Calculated properties

We ran GGA-PBEsol on iron replacing copper at the 60-degree (1/2)⟨110⟩ dislocation in cubic Cu (Fm-3m) (slip vector 1/2⟨110⟩ on (111), line sense along ⟨110⟩, one defect per 7.6 Å of dislocation length) and found that its nearest-neighbor distance of Fe at the dislocation core is 2.49 Å, its q_Löwdin(Fe) at the dislocation core is 0.15 e, its Hirshfeld magnetic moment of Fe at the dislocation core is 2.62 μB, its core-centre distance of the minimum-energy site is 5.2 Å and its excess Voronoi cell volume at its preferred segregation site in the solute-free core is 3.4 %.

When the S<sub>Si</sub>–Cl<sub>i</sub> center in Si (overall spin moment 0 μB when the defect charge is +1, 1 μB when it is 0) is calculated with HSE (remark: it has rearranged away from the named sites; such values missed their lab check), the ΔE<sub>rel</sub> at q = +1, initial geometry q = 0 is 0.45 eV.

When the elementary step AlH(CH<sub>3</sub>)<sub>2</sub>F* → AlH(CH<sub>3</sub>)<sub>2</sub>* + F* at the Al/Rh-terminated (110) surface of RhAl is calculated with optB88-vdW//rev-vdW-DF2 (remark: the same calculation in rev-vdW-DF2 missed its lab check; a pose with a barely broken bond is lower), the activation barrier relative to the adsorbed reactant is 0.79 eV.

When hydrogen interstitial (H_i) in a-In-Ga-Zn-O with In:Ga:Zn = 1:3:2 (hydroxyl form, q = -1, O bound to Ga/Zn at 1.94/2.00 Å, next-closest O to H 2.81 Å away) is calculated with r²SCAN (remark: a learned potential made the glass; this method's wavenumbers just missed their lab check), the harmonic O–H bond-stretching wavenumber is 3700 cm^-1, the oxygen–hydrogen bond length is 0.969 Å and the Bader charge of H is 0.58 e.

We ran ωB97M-V without VV10//ωB97X-D3(BJ) on gaseous AsOCl3 (name: trichlorooxoarsenic) and found that its permanent electric dipole moment is 2.61 D.

We ran ωB97X-D3(BJ) on gaseous ZnMe(nPr)⁺ (doublet, cation of: methyl(propyl)zinc) and found that its q<sub>Hirshfeld</sub>(Zn) is 0.62 e, its net Hirshfeld charge on the Me ligand is 0.02 e, its Hirshfeld charge on the propyl ligand is 0.36 e, its Hirshfeld spin population on the Zn atom is 0.10, its Hirshfeld-partitioned spin population of the methyl fragment is 0.21 and its Hirshfeld spin population on the propyl ligand is 0.69.

We ran BEEF-vdW on rev-vdW-DF2 geometries on an ordered monolayer of the carboxylic acid C5H10O2 (R-COOH → RCOO* + ½ H2, R = butyl) on pristine (110) facet of Mo (3.58 molecules per square nanometre, with 1 in the computational cell) (remark: not checked against measurements) and found that its bare-substrate work function is 4.79 eV.

When a Hf<sub>Al</sub> center in corundum (Al<sub>2</sub>O<sub>3</sub>) (charge 0, spin 1/2, about C3 symmetry, nucleus: O with 4 Al at 1.86 to 1.98 Å, 3.3 Å from the atom with the most spin, mean of 3 alike) is calculated with DD-PBE0 on HSE06 geometries, the ¹⁷O isotropic hyperfine coupling constant is -19.7 MHz, the ¹⁷O dipolar hyperfine coupling T (A∥ = a<sub>iso</sub> + 2T) is -1.86 MHz, the oxygen-17 quadrupole coupling constant (QCC) is 2.30 MHz and the Voronoi spin population of the atom is 0.030 electrons.

We ran binary-encounter-Bethe (BEB) theory on Hartree-Fock orbitals with an ωB97M-V threshold on gaseous Sn(NEtMe)2 (name: bis(ethylmethylamido)tin) (remark: not checked against measurements) and found that its total ionisation cross section σ<sub>ion</sub> for 50 eV electrons is 23.8 Å², its total ionisation cross section σ<sub>ion</sub> for 70 eV electrons is 25.0 Å², its total ionisation cross section σ<sub>ion</sub> for 100 eV electrons is 24.1 Å², its total ionisation cross section σ<sub>ion</sub> for 200 eV electrons is 18.9 Å², its total ionisation cross section σ<sub>ion</sub> for 500 eV electrons is 11.0 Å² and its total ionisation cross section σ<sub>ion</sub> for 1000 eV electrons is 6.63 Å².

When an In atom (bonded to 6 O; 2.63 Å from the defect) at interstitial H (charge +1; as a hydroxyl; nearest metals Ga at 2.4 Å, Ga at 2.5 Å, In at 2.5 Å, In at 2.6 Å and Ga at 3.1 Å) in amorphous In-Ga oxide (In:Ga = 1:1) is calculated with HSE06 on r2SCAN geometries (remark: such values missed their lab check, which had only other elements; a learned potential made the glass), the ¹¹⁵In nuclear quadrupole coupling constant (C_Q) is -263 MHz.

We ran r2SCAN with half a core hole on an O atom (neighbours In at 2.04 Å (which has 4 O), In at 2.08 Å (6 O), In at 2.15 Å (5 O); 2.31 Å from the defect) at an O vacancy (charge 0; the missing O was bonded to 4 In; nearest metals In at 1.8 Å, In at 2.0 Å, In at 2.6 Å, In at 3.0 Å and In at 3.7 Å) in amorphous In2O3 (remark: such values missed their lab check; a learned potential made the glass; it may ionize in a larger cell) and found that its O K-edge XAS onset shift vs. the same atom in the defect-free structure is -0.60 eV and its E<sub>centroid</sub>(with defect) − E<sub>centroid</sub>(without defect) for the same atom's O K-edge absorption is -0.55 eV.

When the gas-phase reaction [In(NEt2)3]2 → 2 In(NEt2)3 is calculated with a collision-limit estimate on ωB97M-V//PBE0-D3(BJ) (remark: not checked against measurements), the upper limit of log10 k∞ (k∞ in s⁻¹) at 200 °C is 2.3, the upper limit of log10 k∞ (k∞ in s⁻¹) at 300 °C is 5.7 and the upper limit of log10 k∞ (k∞ in s⁻¹) at 400 °C is 8.1.

When the gas-phase reaction Zr(NMe2)3(NSi2H6) → Zr(NMe2)3 + NSi2H6 (NSi2H6: disilylamido) is calculated with a collision-limit estimate on ωB97M(2)//PBE0-D3(BJ) (remark: not checked against measurements), the upper limit of log10 k∞ (k∞ in s⁻¹) at 200 °C is -32.7, the upper limit of log10 k∞ (k∞ in s⁻¹) at 300 °C is -23.6 and the upper limit of log10 k∞ (k∞ in s⁻¹) at 400 °C is -17.2.

We ran r²SCAN on an In atom (bonded to 5 O at 2.05 to 2.29 Å) in reduced-density amorphous InGaZnO<sub>4</sub> (ρ = 4.75 g cm⁻³) (quenched structure 6, no defects) (remark: such values missed their lab check, which had only other elements; a learned potential made the glass) and found that its ¹¹⁵In nuclear quadrupole coupling constant (C_Q) is 254 MHz and its asymmetry η<sub>Q</sub> of the quadrupole coupling tensor is 0.35.

When an As<sub>Si</sub> center in α-MoSi<sub>2</sub> is calculated with RPBE (remark: not checked against measurements), the V<sub>rel</sub> is 3.1 Å³, the formation energy sensitivity to equibiaxial tensile strain in the (001) plane, ∂E<sub>form</sub>/∂ε is -92 meV/% and the formation energy change per unit tensile strain under [100] uniaxial stress is -35 meV/%.

When the reaction [C5H14NSi]* + Ta(NtBu)(NMe2)3 → NMe2* + [C5H14NSi]Ta(NtBu)(NMe2)2* (Ta(NtBu)(NMe2)3 = (tert-butylimido)tris(dimethylamido)tantalum) at a full inhibitor layer of (dimethylamino)trimethylsilane (bound by SiMe3(NMe2) → SiC5H14N* + ½ H2; 2.0 per nm²) on clean (110) surface of tungsten (in-plane cell area 1.48 nm²) is calculated with optB88-vdW//r2SCAN+rVV10 (remark: not checked against measurements; from a constrained structure, not a true saddle), the transition-state energy relative to the separated reactants is 1.83 eV and the transition-state energy relative to the adsorbed state is 2.81 eV.